DFT results

[PBE] Pt/Ru(0001) at 25 °C and 100 Pa: minimum energy change for swapping with a second-layer atom = 0.61 eV, O + H reaction barrier = 0.67 eV, barrier height for OH + H = 0.28 eV
[RPBE] Pt/Ir/Ru(0001) (ε = −0.6%, T = 300 °C, p = 10000 Pa): minimum energy change for swapping with a second-layer atom = 0.77 eV, O + H reaction barrier = 0.64 eV, barrier height for OH + H = 0.26 eV
[RPBE] Cu3Pd layer on the (111) face of copper held at 120 °C and 100 Pa: minimum energy change for swapping with a second-layer atom = 0.12 eV, O + H reaction barrier = 0.85 eV, barrier height for OH + H = 0.82 eV
[RPBE] Pt3Pd layer on the (111) face of iridium held at 30 °C and 2000 Pa: minimum energy change for swapping with a second-layer atom = 0.65 eV, O + H reaction barrier = 0.89 eV, barrier height for OH + H = 0.34 eV